formula & symmetry & system & functional & remark & smallest-magnitude principal value of the ⁶⁹Ga hyperfine tensor [MHz] & ⁶⁹Ga A-tensor eigenvalue of intermediate magnitude [MHz] & ⁶⁹Ga A-tensor eigenvalue of largest magnitude [MHz] \\
\hline
wurtzite gallium nitride & P6$_3$mc & vacancy-S pair ($\mathrm{V_{Ga}}$–$\mathrm{S_{N}}$), charge 0, spin 1, about C1 symmetry, nucleus: Ga with 4 N at 1.93 to 1.96 Å, 1.93 Å from the atom with the most spin, the higher in isotropic coupling's size of 2 such & HSE & the isotropic part lacks core polarization & -49.3 & -50.4 & -51.0 \\
monoclinic gallium oxide & - & Re at the Ga position ($\mathrm{Re_{Ga}}$), charge +1, spin 3/2, on the Ga site with 6 O at a mean 2.00 Å, about Cs symmetry, nucleus: Ga with 4 O at 1.82 to 1.89 Å, 3.37 Å from the atom with the most spin & HSE & the isotropic part lacks core polarization & 15.2 & 15.3 & 18.5 \\
IGZO (InGaZnO$_4$) & P2/m & Mn at the Ga position ($\mathrm{Mn_{Ga}}$), Ga and Zn ordered in rows, charge -1, spin 5/2, about Cs symmetry, nucleus: Ga with 5 O at 1.84 to 2.22 Å, 3.33 Å from the atom with the most spin, mean of 2 alike & HSE & the isotropic part lacks core polarization & 8.03 & 8.62 & 9.85 \\
zinc-blende GaP & F-43m & O on P's site next to a vacancy of Ga, charge -1, spin 1/2, about C1 symmetry, nucleus: Ga with 4 P at 2.33 to 2.38 Å, 2.33 Å from the atom with the most spin & HSE & the isotropic part lacks core polarization & -36.0 & -41.3 & -43.4 \\